Simulation summary

1. MgLaSn in No. 194: r²SCAN+D3(BJ) DOS within ~0.4 eV of EF 0.500 states/eV per atom
2. Zn2HfO4 in Pbam, (010) surface, 14.4 Å film: HSE06 hybrid DFT theoretical band gap 4.52 eV